Compound & Space group & System & Functional & Remark & Result \\
\hline
the reaction CH2CHCCH* → CH2CHCC* + H* on Al-terminated Al3Ta(110) & - & - & rev-vdW-DF2 & not checked against measurements & reaction energy E$_{rxn}$, non-interacting separate adsorbates 0.33 eV \\
the reaction CH3NCH2* → CH3NCH* + H* on Si/Ti-terminated Ti5Si3(0001) & - & - & harmonic transition-state theory on rev-vdW-DF2 & this method missed its lab check on barriers; the program warned about an electronic state & lg(k$_{fwd}$/s⁻¹) at 200 °C 9.9; lg(k$_{fwd}$/s⁻¹) at 300 °C 10.5; lg(k$_{fwd}$/s⁻¹) at 400 °C 10.9; 300 °C reverse rate constant per site at unit coverages, log10(k/s⁻¹) -3.8; base-10 logarithm of the reactive sticking coefficient at 300 °C 0.0 \\
Mo(110), with half a layer of O in threefold hollows (2×1) & - & one impact of a neutral 25 eV Ar atom, incident along the normal, on a line that passes 0.72 Å from O 1.1 Å above the top and 0.97 Å from Mo 0.1 Å below the top, slab at 0 K & r2SCAN molecular dynamics & not checked against measurements; one trajectory, not a mean & number of broken bonds remaining in the slab 0.00 \\
amorphous 1:4:1 indium-gallium-zinc oxide & - & Ga atom (bonded to 5 O; to 4 O without the defect; 3.84 Å from the defect) at an O vacancy (charge +2; the missing O was bonded to 3 Ga; nearest metals Ga at 1.8 Å, Ga at 2.1 Å, Ga at 2.3 Å, In at 2.8 Å and Ga at 3.3 Å) & LAK on r2SCAN geometries & such values missed their lab check; a learned potential made the glass; includes a lasting rearrangement of the glass & gallium-71 quadrupolar coupling C_Q 19.6 MHz \\
gaseous AlHBr2 & - & name: dibromohydridoaluminium & ωB97M-V//ωB97X-D3(BJ) & - & weight of Br-centered 4p orbitals in the vertical-ionization hole orbital 99 %; r$_{rms}$ (ionized orbital, vertical ionization) 2.3 angstrom \\
amorphous In-Ga mixed oxide with a molar In-to-Ga ratio of 1:5 & - & O atom (bonded to 2 In and 2 Ga at 1.95 to 2.24 Å), defect-free, quenched sample 2 & r2SCAN & such values missed their lab check; a learned potential made the glass & ¹⁷O quadrupole coupling constant (C_Q) 2.95 MHz; asymmetry η$_{Q}$ of the quadrupole coupling tensor 0.39 \\
anatase TiO$_{2}$ supercell of 12 formula units with 1 Ti replaced by Be and 1 O vacancy & - & lowest arrangement found, stress-free, space group Cm, the ideal anatase cell's axes a ≤ b & r2SCAN+rVV10 & this method missed its lab check & soft-mode wavenumber along a 87 cm-1; frequency of the soft mode polarized along b 284 cm-1; soft TO mode frequency for E ∥ c 349 cm-1; a-axis soft-mode contribution normalized to the a-axis ionic dielectric constant 0.27; fractional soft-mode contribution to ε$_{ion}$ along b 0.10; soft-mode fraction of the ionic dielectric constant along c 0.32 \\
the gas-phase reaction InMe2(NEt2) → InMe2 + NEt2 & - & - & r2SCAN-D4//PBE0-D3(BJ) & not checked against measurements & bond dissociation enthalpy at 298 K 232.2 kJ mol⁻¹ \\
aqueous cleavage of the Si-Ge bond of Si(OSiH3)2(GeH3)-GeH3 (a cluster model of SiGe under its native oxide) by HF & - & 3 further explicit waters, etchant at 1 mol/L, associative path & LC-ωPBE-D3(BJ)/SMD//B3LYP-D4 & this method missed its lab check & G(reactant complex) − G(separated reactants) at 25 °C 30.8 kJ mol⁻¹; Gibbs free energy of the first transition state (Si-F bond formation and 2 H transfers) relative to the separated reactants at 25 °C 50.9 kJ mol⁻¹; free-energy difference at 25 °C (first intermediate, an adduct, minus separated reactants) 47.8 kJ mol⁻¹; ΔG$_{TS2}$ relative to the free reactants (Si-Ge breaking, T = 25 °C) 76.6 kJ mol⁻¹; G$_{rel}$ of intermediate 2 after bond scission and attachment of a new group to the center (25 °C, reference: separated reactants) 48.3 kJ mol⁻¹; Gibbs energy ΔG of the post-reactive complex relative to the reactants at infinite separation (25 °C) -77.9 kJ mol⁻¹ \\
Na adatom on free-standing 1L 1H-MoTe$_{2}$ with one top-face Te atom exchanged for O & - & at the transition state for passing through & r2SCAN+rVV10 & a lower path may be missing & sheet deformation energy 4.00 eV \\
initially bare Ru(0001), after adsorbing 1.3 Br per nm² & - & reaction Br(g) → Br(surface), 0.76 nm² cell & RPBE//r2SCAN+rVV10 & r2SCAN+rVV10 missed its lab check & mean differential reaction energy over the range from zero to this coverage -3.05 eV \\
α-quartz SiO2 & P3221 & C on Si's site next to F on O's site, charge -1, C1 symmetry, local vibrational mode: the 3rd highest of 3, in a phonon gap & RPBE at r2SCAN's lattice & its lab check passed, but had no case like this & ν$_{harm}$ 882 cm-1 \\
the gas-phase reaction MoH2(EtCp)2 → Mo(EtCp)2 + H2 & - & - & a collision-limit estimate on ωB97M(2)//PBE0-D3(BJ) with Lindemann falloff & not checked against measurements; the products need a change of spin & upper bound on the rate constant as log10(k/s⁻¹), 300 °C, 100 Pa N$_{2}$ 5.3 \\
aqueous oxidation of the Si-C bond of Si(OSiH3)3-CH3 (a cluster model of a low-k organosilicate) by HO2⁻ & - & 3 further explicit waters, etchant at 1 mol/L, multistep oxidation & ωB97M-V/SMD//B3LYP-D4 & this method missed its lab check; the change with temperature is unreliable; probably too high, as this functional overestimates saddles with a long O-O bond & activation free energy at 80 °C (largest rise from the reactants or any earlier minimum) 131.0 kJ mol⁻¹; log₁₀(k$_{TST}$/s⁻¹) per bond (80 °C, [etchant] = 1 M) -6.5 \\
cubic NiSi$_{2}$ & Fm$\bar{3}$m & Ti at the Ni position & RPBE + defect scattering theory & not checked against measurements; the real crystal may never be dilute in its defects & specific residual resistivity (dilute limit) 23.6 μΩ cm per at.% \\
dissociative ionization of gaseous Ru(NH$_{2}$)$_{2}$ to Ru(NH$_{2}$)⁺ + NH$_{2}$ + 2e⁻ by electron impact & - & - & ωB97M-V//ωB97X-D3(BJ) & not checked against measurements; a ground state's spin is unsure & thermochemical onset at 0 K 10.39 eV \\